[DD-r2SCAN] monoclinic HfO2 (P21/c), Hf-site Na (Na_Hf), total spin moment of 1 μB in the -2 charge state and 0 μB in the -3 charge state (remark: one charge is never the lowest (negative U); the host also self-traps holes; such values missed their lab check): vertical luminescence energy for valence-band hole capture, initial defect charge -3 = 0.59 eV, vertical optical transition energy for hole ionization at q = -2 = 3.56 eV